First-principles data

We ran r2SCAN+U on KNa2PuCl6 in R3 and found that its Pu–Cl nearest-neighbor distance is 2.74 angstrom, its Na–Cl nearest-neighbor distance is 2.75 angstrom and its K–Cl nearest-neighbor distance is 3.05 angstrom. We ran r2SCAN+U+rVV10 on Fr2MnBr6 in Fm-3m and found that its Mn–Br nearest-neighbor distance is 2.49 angstrom and its Fr–Br nearest-neighbor distance is 3.79 angstrom. When Pd2SnS3 in P-3m1 is calculated with r²SCAN, the Pd–S nearest-neighbor distance is 2.38 angstrom and the Sn–S nearest-neighbor distance is 2.69 angstrom. We ran r²SCAN on Li3Y3ZrO8 in C222 and found that its Li–O nearest-neighbor distance is 2.05 angstrom, its Zr–O nearest-neighbor distance is 2.11 angstrom and its Y–O nearest-neighbor distance is 2.20 angstrom. When Ir2ZnSi in Cmcm is calculated with r²SCAN, the Ir–Si nearest-neighbor distance is 2.39 angstrom and the Ir–Zn nearest-neighbor distance is 2.70 angstrom. When Sr3Sn2 in P4/mbm is calculated with r²SCAN, the first-neighbor distance r(Sn–Sn) is 2.94 angstrom and the Sr–Sn nearest-neighbor distance is 3.50 angstrom. We ran r2SCAN+U on KLiUBr6 in P-31c and found that its Li–Br nearest-neighbor distance is 2.78 angstrom, its U–Br nearest-neighbor distance is 2.79 angstrom and its K–Br nearest-neighbor distance is 3.29 angstrom. We ran r²SCAN on Sc7Ru2Te2 in Imm2 and found that its Sc–Ru nearest-neighbor distance is 2.62 angstrom and its Sc–Te nearest-neighbor distance is 2.91 angstrom. We ran r²SCAN on CuZnIrO4 in Imma and found that its Cu–O nearest-neighbor distance is 1.96 angstrom, its Zn–O nearest-neighbor distance is 1.98 angstrom and its Ir–O nearest-neighbor distance is 2.00 angstrom. We ran r²SCAN on Ca2PdAl7 in P-4m2 and found that its first-neighbor distance r(Al–Al) is 2.58 angstrom, its Pd–Al nearest-neighbor distance is 2.58 angstrom and its Ca–Al nearest-neighbor distance is 3.23 angstrom. We ran r²SCAN on Th6BSe3S2 in C2/m and found that its Th–B nearest-neighbor distance is 2.71 angstrom, its Th–S nearest-neighbor distance is 2.84 angstrom and its Th–Se nearest-neighbor distance is 3.00 angstrom. We ran r2SCAN+U on AgNi2O4 in R-3m and found that its Ni–O nearest-neighbor distance is 1.89 angstrom and its Ag–O nearest-neighbor distance is 2.12 angstrom. We ran r2SCAN+U on axinite-(Fe) (Ca2FeAl2HSi4BO16) and found that its H–O nearest-neighbor distance is 0.97 angstrom, its B–O nearest-neighbor distance is 1.44 angstrom, its Si–O nearest-neighbor distance is 1.59 angstrom, its Al–O nearest-neighbor distance is 1.85 angstrom, its Fe–O nearest-neighbor distance is 2.00 angstrom and its Ca–O nearest-neighbor distance is 2.24 angstrom. When Au2PtAl in P4mm is calculated with r²SCAN, the Pt–Al nearest-neighbor distance is 2.55 angstrom, the Au–Al nearest-neighbor distance is 2.72 angstrom and the Au–Pt nearest-neighbor distance is 2.94 angstrom. When LaY3Ti4O12 in Pm is calculated with r2SCAN+U, the Ti–O nearest-neighbor distance is 2.02 angstrom, the Y–O nearest-neighbor distance is 2.24 angstrom and the La–O nearest-neighbor distance is 2.37 angstrom. When LiYbAs in Pnma is calculated with r²SCAN, the Li–As nearest-neighbor distance is 2.60 angstrom and the Yb–As nearest-neighbor distance is 2.95 angstrom. We ran r²SCAN on 12H-Na2Ba6Cr2Ru2O17 and found that its Cr–O nearest-neighbor distance is 1.67 angstrom, its Ru–O nearest-neighbor distance is 1.88 angstrom, its Na–O nearest-neighbor distance is 2.25 angstrom and its Ba–O nearest-neighbor distance is 2.63 angstrom. When Y5Ga2Bi2 in Cmce is calculated with r2SCAN+rVV10, the first-neighbor distance r(Ga–Ga) is 2.81 angstrom, the Y–Ga nearest-neighbor distance is 3.04 angstrom and the Y–Bi nearest-neighbor distance is 3.20 angstrom. We ran r²SCAN on RbBa2AcF8 in I-4m2 and found that its Ac–F nearest-neighbor distance is 2.53 angstrom, its Ba–F nearest-neighbor distance is 2.68 angstrom and its Rb–F nearest-neighbor distance is 2.81 angstrom. We ran r2SCAN+rVV10 on Cs3AsO3S in P21/m and found that its As–O nearest-neighbor distance is 1.69 angstrom, its As–S nearest-neighbor distance is 2.20 angstrom and its Cs–O nearest-neighbor distance is 2.85 angstrom. When Y9Ga5S21 in R3 is calculated with r²SCAN, the Ga–S nearest-neighbor distance is 2.24 angstrom and the Y–S nearest-neighbor distance is 2.73 angstrom. We ran r²SCAN on Zr5Al in P-62m and found that its first-neighbor distance r(Zr–Zr) is 3.01 angstrom and its Zr–Al nearest-neighbor distance is 3.08 angstrom. When C14H10BrN3 in Cc is calculated with r2SCAN+rVV10, the H–N nearest-neighbor distance is 1.02 angstrom, the C–H nearest-neighbor distance is 1.08 angstrom, the C–N nearest-neighbor distance is 1.16 angstrom, the first-neighbor distance r(C–C) is 1.38 angstrom and the C–Br nearest-neighbor distance is 1.90 angstrom. We ran r²SCAN on Ti3Ga2Sn in Cmmm and found that its first-neighbor distance r(Ga–Ga) is 2.75 angstrom, its Ti–Ga nearest-neighbor distance is 2.79 angstrom and its Ti–Sn nearest-neighbor distance is 2.88 angstrom.